Calculated properties

When lone Ru atom on a substrate-free h-BN monolayer with a four-atom hole left by taking out one N and its three nearest neighbours is calculated with HSE06+rVV10 on r²SCAN+rVV10 geometries (remark: the same calculation in r2SCAN+rVV10 missed its lab check), the adsorption energy at the most stable site, relative to the isolated atom (positive = bound) is 8.10 eV and the lowest-energy-site energy with respect to an adatom on the pristine monolayer is -7.30 eV. We ran r²SCAN+rVV10 on one Sr atom on free-standing pristine monolayer 1T-TiS2 (remark: this method missed its lab check) and found that its adsorption energy at the most stable site, relative to the isolated atom (positive = bound) is 4.99 eV, its transition-state energy relative to the isolated atom, for passage through the sheet is 0.25 eV, its lowest-energy-site energy with respect to bulk strontium is -3.01 eV and its saddle-point energy for Sr permeation through the sheet, relative to bulk Sr is 2.23 eV. When Cu/1H-WSe2 free-standing monolayer with one Se2 double vacancy, both Se atoms of a column removed (one Cu atom) is calculated with r²SCAN+rVV10 (remark: this method missed its lab check), the adsorption energy at the most stable site, relative to the isolated atom (positive = bound) is 2.94 eV, the transition-state energy relative to the isolated atom, for passage through the sheet is -0.59 eV, the lowest-energy-site energy with respect to bulk copper is 1.20 eV, the saddle-point energy for Cu permeation through the sheet, relative to bulk Cu is 3.55 eV, the lowest-energy-site energy with respect to an adatom on the pristine monolayer is -1.61 eV and the energy of the penetration transition state referenced to the adatom on the pristine sheet is 0.74 eV. We ran rev-vdW-DF2 on r²SCAN+rVV10 geometries on lone Sr atom on a substrate-free pristine 1T-ZrS2 single layer (remark: the same calculation in r2SCAN+rVV10 missed its lab check) and found that its adsorption energy at the most stable site, relative to the isolated atom (positive = bound) is 3.79 eV.